Relaxed structures from a DFT study of interstitial C near the interface of Al2O3 on 4H-SiC(0001)

They can include metastable forms and reference structures, such as a clean host or a free molecule. Learned potentials proposed many of the starting structures, and made any amorphous part.

A periodic cell (Al50C76H4O81Si75, charge +4), relaxed in r2SCAN:
286
Lattice="11.0974 0 0 -0.4268 11.0892 0 0.2194 0.2714 24.2736" pbc="T T T"
C 8.169 0.816 0.104
C 6.512 6.684 0.144
C 8.744 8.945 0.149
C 5.583 9.656 0.112
C 0.052 0.102 0.25
C 10.31 3.096 0.211
C 7.301 3.761 0.204
C 4.282 4.497 0.199
C 3.394 7.57 0.172
C 0.445 8.211 0.197
C 2.551 10.54 0.15
C 5.162 1.558 0.304
C 2.212 2.38 0.362
C 1.276 5.251 0.365
C 9.441 5.992 0.429
Si 4.754 6.263 0.422
Si 6.971 8.46 0.613
Si 3.852 9.303 0.716
Si 6.477 0.301 0.766
Si 8.595 2.536 0.781
Si 5.615 3.299 0.849
Si 1.698 7.019 0.846
Si 0.873 9.912 0.845
Si 8.993 10.726 0.837
Si 3.475 1.104 0.949
Si 0.452 1.875 0.866
Si 7.718 5.446 0.888
Si 2.623 4.096 1.012
Si 10.69 4.748 1.046
Si 9.925 7.706 0.967
C 7.03 8.495 2.517
Si 5.237 8.192 2.607
C 3.797 9.316 2.585
C 6.453 0.304 2.699
C 8.582 2.523 2.724
C 0.903 9.925 2.749
C 9.024 10.676 2.734
C 3.45 1.073 2.804
C 0.481 1.801 2.763
C 5.577 3.288 2.764
C 7.692 5.475 2.789
C 1.77 6.954 2.773
C 9.879 7.703 2.827
C 2.618 4.035 2.862
C 10.702 4.738 2.882
C 4.763 6.358 3.204
Si 7.321 10.183 3.336
Si 1.742 0.552 3.408
Si 9.858 1.306 3.389
Si 6.881 2.023 3.37
Si 8.983 4.227 3.436
Si 8.157 7.199 3.379
Si 2.173 8.692 3.377
Si 10.292 9.438 3.403
Si 4.323 10.934 3.374
Si 3.893 2.78 3.452
Si 0.89 3.503 3.469
Si 6.052 4.936 3.506
Si 2.97 5.729 3.538
Si 0.05 6.47 3.46
C 5.039 7.401 4.145
C 7.269 10.091 5.247
C 1.735 0.516 5.299
C 9.839 1.259 5.29
C 6.86 1.973 5.28
C 3.879 2.724 5.336
C 0.878 3.462 5.343
C 8.981 4.212 5.324
C 0.035 6.44 5.338
C 8.119 7.173 5.285
C 2.182 8.641 5.286
C 10.28 9.403 5.293
C 4.308 10.831 5.273
C 6.007 4.907 5.378
C 2.989 5.662 5.402
C 5.105 7.725 5.489
Si 6.435 0.246 5.911
Si 3.44 0.99 5.935
Si 0.447 1.735 5.946
Si 8.555 2.482 5.939
Si 9.842 7.678 5.929
Si 0.886 9.881 5.93
Si 8.987 10.617 5.915
Si 5.591 3.181 5.973
Si 2.573 3.928 5.993
Si 10.693 4.705 5.958
Si 7.713 5.44 5.965
Si 1.728 6.925 5.986
Si 6.886 8.395 5.963
Si 3.843 9.148 5.971
Si 4.687 6.03 6.125
C 6.425 0.237 7.799
C 3.445 0.984 7.818
C 0.455 1.726 7.827
C 8.549 2.475 7.826
C 10.697 4.693 7.838
C 7.717 5.442 7.838
C 9.84 7.666 7.807
C 6.842 8.378 7.832
C 3.869 9.112 7.842
C 0.889 9.855 7.814
C 8.978 10.61 7.799
C 5.587 3.203 7.851
C 2.59 3.934 7.866
C 4.713 6.119 7.949
C 1.735 6.907 7.859
Si 10.695 11.087 8.446
Si 8.114 0.745 8.455
Si 5.152 1.477 8.46
Si 2.161 2.213 8.483
Si 10.257 2.959 8.459
Si 7.284 3.728 8.498
Si 4.289 4.399 8.54
Si 1.305 5.175 8.495
Si 9.418 5.95 8.471
Si 6.434 6.648 8.518
Si 3.431 7.392 8.519
Si 0.445 8.138 8.476
Si 8.555 8.891 8.464
Si 5.569 9.616 8.488
Si 2.581 10.363 8.478
C 8.098 0.737 10.344
C 5.156 1.492 10.322
C 10.253 2.941 10.336
C 9.434 5.966 10.332
C 8.552 8.897 10.334
C 10.709 11.068 10.323
C 2.178 2.219 10.381
C 7.292 3.756 10.403
C 4.298 4.416 10.409
C 1.311 5.156 10.387
C 6.444 6.655 10.389
C 3.436 7.391 10.4
C 0.463 8.117 10.359
C 5.563 9.6 10.379
C 2.592 10.366 10.369
Si 0.459 1.705 10.935
Si 8.539 2.457 10.938
Si 8.989 10.614 10.946
Si 6.398 0.234 11.018
Si 3.474 0.999 10.997
Si 5.602 3.197 11.008
Si 2.596 3.936 11.016
Si 10.681 4.677 10.97
Si 4.745 6.153 11.017
Si 1.732 6.866 11.016
Si 9.852 7.676 11.004
Si 6.868 8.375 11.043
Si 3.862 9.108 11.013
Si 0.894 9.829 10.98
Si 7.782 5.489 11.091
H 0.482 1.66 12.404
O 10.555 4.668 12.543
H 4.72 6.143 12.505
O 6.167 0.271 12.627
O 8.409 2.419 12.581
O 9.744 7.877 12.638
O 6.901 8.264 12.632
O 0.88 9.64 12.612
O 9.069 10.727 12.566
O 3.604 1.077 12.654
O 5.567 3.129 12.655
O 2.704 3.959 12.678
O 8.006 5.68 12.703
O 1.814 6.831 12.665
O 3.736 9.214 12.651
Al 4.254 10.797 13.532
Al 8.125 7.443 13.606
Al 3.845 2.789 13.689
Al 9.339 4.133 13.705
Al 2.007 8.47 13.72
Al 10.21 9.435 13.734
Al 9.573 1.054 13.775
Al 6.882 2.38 13.805
Al 2.557 5.429 13.964
O 10.329 2.642 14.126
O 10.555 11.158 14.377
O 7.961 1.036 14.612
O 7.733 3.779 14.621
O 8.716 8.936 14.626
O 2.721 10.184 14.623
O 5.1 1.876 14.662
O 3.91 4.375 14.749
O 2.891 7.102 14.741
O 2.122 1.826 14.77
O 0.473 8.708 14.797
Al 1.163 11.173 14.866
Al 0.713 2.879 15.033
O 1.248 4.613 14.965
O 9.753 5.265 15.068
O 5.183 10.41 15.146
O 7.616 6.849 15.257
Al 7.911 5.164 15.759
Al 6.693 11.173 15.774
Al 0.129 5.549 15.99
Al 3.851 9.625 16.095
Al 8.159 8.412 16.231
Al 4.765 1.399 16.309
Al 4.453 4.432 16.422
Al 2.875 7.188 16.5
O 10.997 2.433 16.605
Al 0.406 8.628 16.619
O 0.647 10.771 16.587
O 6.248 4.42 16.747
O 1.017 6.904 16.686
O 4.553 8.016 16.819
O 6.428 1.389 16.904
O 2.338 8.914 16.875
O 7.396 10.036 16.901
O 9.725 8.475 17.146
O 3.514 11.13 17.069
O 4.079 2.813 17.15
O 8.878 5.092 17.334
O 3.279 5.566 17.274
Al 0.258 1.002 17.555
O 0.333 4.741 17.638
Al 6.877 2.974 17.661
Al 10.039 3.604 17.723
O 7.317 7.48 17.723
Al 1.931 10.5 17.864
O 8.55 2.629 18.042
Al 5.653 7.81 18.185
O 1.861 1.174 18.382
Al 1.868 5.236 18.38
Al 8.686 6.532 18.353
O 9.689 11.248 18.528
Al 3.285 2.197 18.592
O 0.596 9.124 18.575
Al 7.12 10.352 18.664
Al 9.913 9.15 18.941
O 5.545 9.521 18.866
O 10.636 2.645 19.203
O 2.386 3.636 19.207
O 6.21 3.484 19.332
Al 9.165 1.492 19.366
O 9.855 7.303 19.428
O 2.657 10.103 19.41
O 4.604 1.253 19.48
O 5.386 6.475 19.484
O 7.375 0.848 19.562
O 8.195 9.346 19.586
Al 4.306 10.533 19.61
O 1.695 6.485 19.677
O 8.163 5.568 19.775
Al 1.785 8.438 19.773
Al 6.507 5.137 19.895
Al 1.009 2.896 20.073
Al 5.968 2.069 20.412
O 3.425 8.189 20.5
Al 9.456 6.326 20.902
O 10.24 9.763 20.898
O 1.508 1.443 21.04
Al 4.426 6.921 20.968
O 9.63 1.213 21.18
O 0.676 4.221 21.177
Al 8.565 9.237 21.344
Al 11.169 0.319 21.438
Al 1.506 5.847 21.403
O 4.541 10.388 21.393
O 1.378 9.055 21.475
O 4.444 2.637 21.588
O 3.429 5.538 21.61
O 8.322 7.462 21.707
O 7.208 2.362 21.795
O 6.451 5.164 21.757
O 11.026 6.842 21.756
O 5.708 7.892 21.844
Al 3.034 9.408 21.899
O 9.242 4.729 22.029
O 7.318 10.377 21.966
Al 3.005 1.533 22.052
Al 8.279 0.978 22.342
Al 5.777 9.634 22.393
Al 7.66 3.977 22.493
Al 6.915 6.802 22.463
Al 0.039 8.518 22.493
Al 3.949 4.117 22.576
Al 10.84 4.232 22.709
O 2.694 11.039 22.932
O 3.445 8.117 23.041
O 0.323 0.36 23.125
O 9.452 9.196 23.07
O 2.634 2.875 23.176
O 1.239 5.264 23.224
H 5.36 1.839 23.482
H 9.699 6.296 23.613

A periodic cell (Al50C76H4O81Si75, net moment 2 μB), relaxed in r2SCAN:
286
Lattice="11.0974 0 0 -0.4268 11.0892 0 0.2194 0.2714 24.2736" pbc="T T T"
C 8.184 0.787 0.115
C 5.597 9.62 0.134
C 10.331 3.067 0.224
C 7.318 3.733 0.211
C 4.286 4.413 0.156
C 6.497 6.64 0.186
C 3.44 7.493 0.242
C 0.465 8.184 0.211
C 8.728 8.908 0.172
C 0.076 0.085 0.272
C 5.18 1.504 0.313
C 2.597 10.464 0.256
C 2.22 2.32 0.375
C 1.3 5.218 0.38
C 9.467 5.964 0.426
Si 4.746 6.162 0.72
Si 6.956 8.403 0.672
Si 6.489 0.25 0.79
Si 8.609 2.509 0.791
Si 5.612 3.257 0.842
Si 9.02 10.675 0.826
Si 0.467 1.829 0.884
Si 7.732 5.438 0.893
Si 1.725 6.995 0.872
Si 3.926 9.198 0.851
Si 0.887 9.886 0.872
Si 3.499 1.054 0.979
Si 2.647 4.037 1
Si 9.932 7.687 0.971
Si 10.711 4.725 1.055
C 7.03 8.462 2.539
C 6.472 0.281 2.72
C 8.6 2.512 2.726
C 4.743 6.211 2.654
C 3.901 9.185 2.726
C 9.054 10.671 2.727
C 3.483 1.036 2.829
C 0.502 1.797 2.777
C 5.604 3.264 2.755
C 2.628 4.012 2.848
C 7.731 5.465 2.787
C 1.768 6.952 2.783
C 9.914 7.699 2.824
C 0.931 9.915 2.766
C 10.72 4.729 2.886
Si 5.309 7.962 3.083
Si 7.349 10.162 3.333
Si 1.762 0.546 3.418
Si 9.88 1.3 3.388
Si 6.889 2.017 3.365
Si 3.915 2.77 3.438
Si 8.993 4.226 3.433
Si 6.01 5.005 3.392
Si 3.063 5.748 3.42
Si 8.192 7.202 3.369
Si 2.202 8.677 3.412
Si 10.313 9.437 3.407
Si 4.35 10.869 3.415
Si 0.915 3.5 3.463
Si 0.075 6.465 3.46
C 5.695 8.068 4.811
C 1.746 0.546 5.313
C 9.872 1.31 5.292
C 6.864 2.013 5.278
C 3.888 2.752 5.327
C 0.882 3.482 5.34
C 8.984 4.235 5.32
C 5.986 5.003 5.308
C 2.973 5.655 5.32
C 0.065 6.446 5.337
C 8.251 7.184 5.277
C 2.085 8.689 5.313
C 10.275 9.44 5.301
C 7.367 10.217 5.253
C 4.305 10.858 5.319
C 4.658 7.792 5.657
Si 6.45 0.277 5.914
Si 3.455 1.029 5.942
Si 0.466 1.772 5.946
Si 8.565 2.512 5.929
Si 5.598 3.251 5.932
Si 10.701 4.725 5.949
Si 7.716 5.49 5.924
Si 9.909 7.694 5.93
Si 7.082 8.49 5.875
Si 0.854 9.924 5.944
Si 9.028 10.692 5.919
Si 2.575 3.954 5.954
Si 1.747 6.938 5.955
Si 4.618 6.056 6.066
Si 3.696 9.232 6.065
C 6.428 0.281 7.802
C 3.441 1.034 7.832
C 0.459 1.764 7.833
C 8.553 2.509 7.821
C 5.592 3.25 7.825
C 2.592 3.977 7.846
C 10.7 4.726 7.833
C 7.718 5.48 7.808
C 1.743 6.939 7.844
C 9.856 7.701 7.81
C 6.844 8.422 7.764
C 0.88 9.905 7.837
C 8.989 10.656 7.808
C 4.705 6.155 7.92
C 3.817 9.196 7.925
Si 8.12 0.78 8.447
Si 5.159 1.522 8.442
Si 10.263 2.993 8.448
Si 9.423 5.98 8.45
Si 8.559 8.925 8.44
Si 2.166 2.262 8.472
Si 7.294 3.768 8.465
Si 4.298 4.444 8.51
Si 1.312 5.21 8.476
Si 6.435 6.691 8.457
Si 3.434 7.433 8.508
Si 0.458 8.173 8.47
Si 5.568 9.652 8.458
Si 2.561 10.428 8.523
Si 10.696 11.126 8.457
C 8.096 0.775 10.343
C 5.155 1.536 10.316
C 10.249 2.98 10.331
C 9.437 5.994 10.322
C 6.447 6.696 10.35
C 8.549 8.93 10.319
C 10.7 11.109 10.338
C 2.172 2.269 10.384
C 7.3 3.789 10.382
C 4.303 4.457 10.391
C 1.311 5.196 10.382
C 3.431 7.428 10.397
C 0.464 8.157 10.366
C 5.565 9.639 10.37
C 2.575 10.427 10.414
Si 0.448 1.753 10.924
Si 8.532 2.496 10.911
Si 8.97 10.649 10.923
Si 6.385 0.278 10.991
Si 3.466 1.062 10.994
Si 5.606 3.248 10.953
Si 2.596 3.988 10.985
Si 10.67 4.722 10.953
Si 7.768 5.534 11.044
Si 4.747 6.203 10.974
Si 1.726 6.909 10.997
Si 9.835 7.715 10.97
Si 6.852 8.412 11.008
Si 3.855 9.156 10.983
Si 0.876 9.878 10.983
H 0.472 1.707 12.398
O 10.572 4.675 12.537
H 4.733 6.179 12.467
O 6.162 0.32 12.62
O 8.414 2.441 12.572
O 5.6 3.184 12.623
O 9.726 7.895 12.623
O 6.893 8.282 12.607
O 3.74 9.245 12.637
O 0.853 9.674 12.627
O 9.05 10.734 12.557
O 3.622 1.157 12.668
O 2.742 4.006 12.664
O 7.992 5.694 12.677
O 1.803 6.86 12.661
Al 4.237 10.818 13.492
Al 3.992 2.899 13.592
Al 8.102 7.433 13.567
Al 9.34 4.134 13.67
Al 1.986 8.482 13.703
Al 10.162 9.438 13.705
Al 9.556 1.059 13.754
Al 6.897 2.379 13.777
Al 2.539 5.434 13.945
O 10.311 2.64 14.138
O 10.483 11.137 14.408
O 7.953 1.038 14.613
O 7.732 3.783 14.609
O 8.687 8.92 14.623
O 2.699 10.158 14.611
O 5.138 1.959 14.66
O 3.927 4.407 14.742
O 2.872 7.098 14.741
O 0.45 8.736 14.793
O 2.034 1.724 14.873
Al 1.097 11.098 14.873
O 1.252 4.578 14.972
Al 0.692 2.835 15.053
O 9.753 5.257 15.055
O 5.147 10.46 15.141
O 7.603 6.832 15.242
Al 7.93 5.154 15.744
Al 6.68 11.182 15.78
Al 0.124 5.518 15.99
Al 3.821 9.624 16.074
Al 8.137 8.391 16.225
Al 4.742 1.392 16.267
Al 4.443 4.415 16.424
Al 2.845 7.176 16.498
O 10.948 2.415 16.628
Al 0.369 8.622 16.617
O 0.586 10.7 16.609
O 0.983 6.897 16.657
O 6.234 4.4 16.764
O 4.532 8.011 16.824
O 6.403 1.385 16.905
O 2.314 8.898 16.855
O 7.364 10.019 16.897
O 3.471 11.133 17.032
O 4.057 2.795 17.144
O 9.694 8.453 17.158
O 8.888 5.089 17.325
O 3.258 5.549 17.273
Al 0.225 0.967 17.551
O 0.337 4.719 17.643
Al 6.846 2.958 17.694
O 7.287 7.452 17.716
Al 10.03 3.589 17.752
Al 1.913 10.464 17.854
O 8.525 2.642 18.088
Al 5.626 7.786 18.207
O 1.839 1.127 18.363
Al 1.872 5.191 18.407
Al 8.66 6.513 18.362
O 9.637 11.24 18.512
Al 3.274 2.138 18.582
O 0.583 9.08 18.594
Al 7.118 10.322 18.678
O 5.536 9.496 18.873
Al 9.903 9.113 18.98
O 10.631 2.625 19.225
O 2.377 3.581 19.2
Al 9.147 1.474 19.395
O 6.166 3.468 19.357
O 9.84 7.263 19.434
O 2.675 10.032 19.363
O 4.602 1.204 19.464
O 5.359 6.464 19.512
O 7.368 0.82 19.555
O 8.173 9.294 19.596
O 1.691 6.449 19.682
Al 4.301 10.487 19.651
O 8.142 5.537 19.767
Al 1.777 8.427 19.817
Al 6.483 5.126 19.933
Al 1.012 2.849 20.1
Al 5.923 2.052 20.45
O 3.391 8.144 20.571
O 10.218 9.761 20.848
Al 9.445 6.296 20.924
O 1.53 1.377 21.014
Al 4.423 6.901 21.056
O 9.628 1.186 21.197
O 0.683 4.182 21.187
Al 1.521 5.806 21.425
Al 8.564 9.202 21.378
O 4.531 10.337 21.413
Al 11.168 0.278 21.474
O 1.368 9.083 21.511
O 4.425 2.555 21.596
O 3.428 5.469 21.592
O -0.056 6.832 21.742
O 8.311 7.42 21.725
O 7.208 2.344 21.79
O 6.458 5.149 21.771
O 5.738 7.887 21.834
O 9.258 4.696 22.017
Al 3.039 9.338 22.012
O 7.311 10.362 21.959
Al 2.977 1.444 22.115
Al 8.274 0.954 22.374
Al 5.782 9.613 22.445
Al 7.663 3.961 22.517
Al 6.898 6.789 22.54
Al 3.943 4.058 22.605
Al 0.058 8.477 22.556
Al 10.853 4.2 22.736
O 2.766 10.96 23.007
O 0.441 0.422 23.123
O 3.503 8.017 23.085
O 9.477 9.193 23.052
O 2.608 2.815 23.173
O 1.244 5.251 23.223
H 5.368 1.773 23.493
H 9.729 6.275 23.611

A periodic cell (Al50C76H4O81Si75, net moment 2 μB), relaxed in r2SCAN:
286
Lattice="11.0974 0 0 -0.4268 11.0892 0 0.2194 0.2714 24.2736" pbc="T T T"
C 8.169 0.769 0.115
C 4.263 4.355 0.086
C 5.581 9.601 0.118
C 10.315 3.051 0.219
C 7.303 3.713 0.204
C 6.484 6.617 0.157
C 3.42 7.465 0.185
C 0.434 8.168 0.209
C 8.695 8.887 0.196
C 2.567 10.444 0.216
C 0.048 0.064 0.281
C 5.165 1.471 0.297
C 2.197 2.295 0.357
C 1.286 5.199 0.37
C 9.452 5.947 0.421
Si 4.718 6.097 0.616
Si 6.918 8.375 0.679
Si 6.477 0.228 0.785
Si 8.595 2.494 0.788
Si 5.593 3.225 0.814
Si 3.894 9.187 0.788
Si 8.993 10.653 0.84
Si 0.446 1.81 0.882
Si 7.717 5.422 0.881
Si 1.706 6.98 0.851
Si 0.864 9.866 0.869
Si 3.479 1.031 0.956
Si 2.634 4.012 0.976
Si 10.697 4.71 1.05
Si 9.905 7.668 0.981
C 4.699 6.103 2.484
C 6.939 8.426 2.58
C 6.461 0.263 2.717
C 8.589 2.499 2.725
C 5.59 3.233 2.731
C 3.865 9.195 2.652
C 9.016 10.64 2.747
C 3.463 1.022 2.809
C 0.481 1.779 2.777
C 2.61 3.991 2.83
C 7.715 5.455 2.779
C 1.752 6.946 2.767
C 9.867 7.684 2.84
C 0.912 9.898 2.769
C 10.709 4.721 2.882
Si 5.173 7.857 2.912
Si 5.991 4.977 3.347
Si 1.748 0.533 3.412
Si 9.858 1.28 3.391
Si 6.88 2 3.358
Si 3.903 2.757 3.423
Si 8.982 4.219 3.43
Si 3.059 5.735 3.377
Si 8.129 7.193 3.395
Si 2.207 8.668 3.398
Si 10.296 9.418 3.414
Si 7.303 10.122 3.355
Si 4.336 10.864 3.389
Si 0.903 3.489 3.456
Si 0.056 6.461 3.458
C 5.107 7.524 4.594
C 1.753 0.543 5.307
C 9.864 1.291 5.297
C 6.875 2.008 5.275
C 3.893 2.761 5.314
C 0.904 3.497 5.335
C 8.997 4.24 5.32
C 6.01 4.966 5.283
C 3.039 5.72 5.302
C 0.057 6.466 5.339
C 8.133 7.216 5.312
C 2.211 8.683 5.315
C 10.3 9.427 5.309
C 7.313 10.144 5.281
C 4.314 10.894 5.299
C 5.2 8.081 5.821
Si 6.454 0.286 5.919
Si 3.459 1.043 5.932
Si 0.474 1.773 5.941
Si 8.572 2.513 5.93
Si 5.606 3.245 5.925
Si 2.612 3.995 5.942
Si 10.714 4.734 5.948
Si 7.712 5.479 5.929
Si 1.773 6.955 5.95
Si 9.865 7.702 5.939
Si 0.909 9.909 5.942
Si 9.018 10.658 5.927
Si 4.734 6.163 5.974
Si 6.969 8.482 6.082
Si 3.831 9.261 6.087
C 6.445 0.29 7.814
C 3.46 1.046 7.825
C 0.48 1.777 7.828
C 8.57 2.517 7.822
C 5.608 3.262 7.819
C 2.617 4.001 7.832
C 10.718 4.737 7.833
C 7.732 5.488 7.818
C 1.769 6.952 7.84
C 9.872 7.709 7.824
C 0.908 9.909 7.836
C 9.011 10.659 7.821
C 4.747 6.201 7.878
C 6.924 8.455 7.937
C 3.857 9.217 7.947
Si 5.175 1.537 8.444
Si 10.283 3.003 8.447
Si 8.142 0.789 8.455
Si 2.19 2.281 8.46
Si 7.31 3.776 8.466
Si 4.325 4.48 8.479
Si 1.333 5.225 8.469
Si 9.441 5.988 8.459
Si 6.467 6.705 8.505
Si 3.465 7.451 8.502
Si 0.482 8.178 8.47
Si 8.614 8.942 8.513
Si 5.603 9.674 8.526
Si 2.587 10.439 8.526
Si 10.722 11.138 8.453
C 5.174 1.55 10.319
C 10.27 2.991 10.329
C 9.458 6.005 10.333
C 10.726 11.124 10.339
C 8.119 0.783 10.354
C 2.195 2.286 10.372
C 7.319 3.797 10.384
C 4.325 4.481 10.371
C 1.332 5.21 10.375
C 6.469 6.699 10.39
C 3.459 7.444 10.398
C 0.49 8.167 10.369
C 8.595 8.946 10.379
C 5.589 9.661 10.424
C 2.596 10.44 10.418
Si 0.474 1.769 10.921
Si 8.553 2.507 10.912
Si 5.621 3.266 10.948
Si 9.002 10.667 10.944
Si 6.407 0.304 11.014
Si 3.482 1.078 10.991
Si 2.62 4.005 10.971
Si 10.695 4.731 10.955
Si 4.763 6.213 10.989
Si 1.752 6.921 10.993
Si 9.87 7.721 10.999
Si 6.883 8.423 11.042
Si 3.873 9.172 11.001
Si 0.897 9.89 10.987
Si 7.793 5.534 11.06
H 0.505 1.725 12.395
O 10.599 4.677 12.538
H 4.724 6.179 12.48
O 6.182 0.374 12.646
O 8.427 2.455 12.572
O 5.607 3.203 12.62
O 6.92 8.276 12.639
O 0.867 9.685 12.631
O 9.075 10.755 12.575
O 3.628 1.174 12.665
O 2.761 4.022 12.652
O 8.033 5.678 12.695
O 1.824 6.872 12.658
O 9.763 7.885 12.654
O 3.749 9.266 12.654
Al 4.245 10.851 13.507
Al 4.003 2.916 13.587
Al 8.136 7.431 13.588
Al 9.341 4.149 13.657
Al 2 8.497 13.706
Al 10.18 9.449 13.72
Al 9.572 1.072 13.773
Al 6.904 2.37 13.766
Al 2.548 5.448 13.939
O 10.321 2.655 14.134
O 10.497 11.149 14.426
O 7.967 1.044 14.623
O 7.734 3.779 14.61
O 8.706 8.925 14.636
O 2.707 10.175 14.625
O 5.133 1.957 14.654
O 3.933 4.418 14.739
O 2.877 7.11 14.744
O 0.467 8.751 14.802
O 2.043 1.735 14.883
Al 1.108 11.11 14.889
O 1.261 4.589 14.968
O 9.756 5.267 15.049
Al 0.7 2.845 15.052
O 5.152 10.471 15.151
O 7.612 6.835 15.251
Al 7.931 5.151 15.739
Al 6.687 11.192 15.786
Al 0.128 5.525 15.983
Al 3.826 9.629 16.083
Al 8.138 8.397 16.232
Al 4.741 1.395 16.265
Al 4.443 4.422 16.423
Al 2.846 7.182 16.501
O 10.946 2.415 16.621
Al 0.372 8.628 16.625
O 0.59 10.707 16.62
O 0.984 6.903 16.657
O 6.233 4.408 16.764
O 4.536 8.012 16.822
O 6.4 1.392 16.902
O 2.321 8.903 16.875
O 7.366 10.024 16.901
O 3.473 11.137 17.044
O 4.057 2.801 17.139
O 9.695 8.457 17.16
O 8.887 5.084 17.318
O 3.256 5.554 17.275
Al 0.222 0.975 17.557
O 0.336 4.719 17.634
Al 6.843 2.963 17.688
Al 10.026 3.589 17.742
O 7.286 7.455 17.72
Al 1.911 10.475 17.865
O 8.521 2.641 18.081
Al 5.622 7.782 18.209
O 1.837 1.144 18.364
Al 1.868 5.191 18.404
Al 8.654 6.505 18.356
O 9.641 11.238 18.522
Al 3.278 2.145 18.578
O 0.575 9.077 18.594
Al 7.112 10.321 18.679
O 5.53 9.496 18.87
Al 9.896 9.104 18.979
O 10.625 2.622 19.212
O 2.375 3.584 19.2
O 4.604 1.198 19.447
Al 9.14 1.474 19.389
O 6.16 3.461 19.351
O 9.833 7.255 19.428
O 2.646 10.062 19.392
O 5.355 6.455 19.507
O 7.362 0.82 19.55
O 8.172 9.297 19.596
Al 4.289 10.482 19.644
O 1.673 6.447 19.68
O 8.138 5.521 19.755
Al 1.767 8.411 19.802
Al 6.477 5.118 19.925
Al 1.004 2.841 20.087
Al 5.921 2.037 20.436
O 3.405 8.151 20.512
Al 9.433 6.28 20.914
O 10.21 9.743 20.877
O 1.496 1.365 21.008
Al 4.403 6.896 21.046
O 9.609 1.187 21.193
O 0.667 4.172 21.177
Al 1.496 5.8 21.42
Al 8.547 9.192 21.381
O 4.522 10.336 21.407
Al 11.141 0.277 21.476
O 1.357 9.024 21.496
O 4.395 2.532 21.571
O 3.405 5.461 21.571
O 11.013 6.812 21.744
O 8.295 7.409 21.697
O 7.188 2.332 21.789
O 6.452 5.14 21.758
O 5.723 7.878 21.825
O 7.297 10.358 21.948
O 9.242 4.679 22.01
Al 3.021 9.333 21.968
Al 2.953 1.426 22.089
Al 8.259 0.947 22.373
Al 5.772 9.602 22.43
Al 7.647 3.95 22.511
Al 6.892 6.78 22.516
Al 0.025 8.469 22.545
Al 3.901 4.025 22.564
Al 10.838 4.184 22.728
O 3.466 7.998 23.03
O 2.713 10.942 22.97
O 0.386 0.383 23.13
O 9.43 9.157 23.07
O 2.565 2.785 23.151
O 1.23 5.233 23.214
H 5.355 1.733 23.477
H 9.727 6.267 23.607
